First-principles data

r2SCAN+rVV10 run on otherwise clean Si(001)-2×1, with one P atom as the first atom's partner in its dimer, reaction H* + H* → H2(g) (recombinative desorption) at neighbouring atoms of two dimers in one row (Si-H and Si-H), 2.36 nm² cell (remark: a bare dimer is flat rather than buckled in some state) finished: ΔE_ZPE of activation = -0.10 eV, change in the reaction energy on including ZPE, with the products fully separated = -0.17 eV
r2SCAN+rVV10 run on Si(100)-(2×1), with one H on each dimer atom, reaction Si-H* + HfCp(NMe2)3 → Si-NMe2* + HfH(C5H5)(NMe2)2 (ligand's swap with surface hydrogen), 1.18 nm² cell finished: ΔZPE‡ (transition state minus adsorbed state) = 0.01 eV, ZPE contribution to the saddle-point energy relative to the separated reactants = 0.02 eV, ZPE correction to the adsorption energy of the unreacted adsorbed state = 0.01 eV, change in zero-point energy from the separated reactants to the separated products = 0.00 eV
r2SCAN+rVV10 run on amorphous SiO2 with 1.4 free OH per nm², etch step (*O)3Si(OH) + HF(g) → (*O)3SiF + H2O(g) (HF replacing OH), at the Si that starts bonded to O at 1.62, O at 1.64, O at 1.64 and O at 1.66 Å, whose 1.62 Å bond breaks, 1.45 nm² cell (remark: one patch of a glass that a learned potential made; one site of one small amorphous model; other bonds change too; the surface is metastable, as it has a lower form) finished: ΔZPE‡ (relative to the adsorbed state) = -0.06 eV, vibrational zero-point correction to the saddle-point energy relative to the infinitely separated reactants = 0.03 eV, ZPE(separated products) − ZPE(separated reactants) = 0.02 eV
r2SCAN+rVV10 run on H-covered Si(001)-2×1, reaction GeH4(g) + H* → GeH3* + H2(g) (exchange with a surface group; the molecule's Ge atom gives one of its own H atoms to the leaving group, and takes the surface's) at a surface Ge atom next to Si, 2.36 nm² cell finished: ΔZPE‡ (transition state minus adsorbed state) = -0.12 eV, ZPE contribution to the saddle-point energy relative to the separated reactants = -0.09 eV, ZPE correction to the adsorption energy of the unreacted adsorbed state = 0.03 eV, change in zero-point energy from the separated reactants to the separated products = -0.10 eV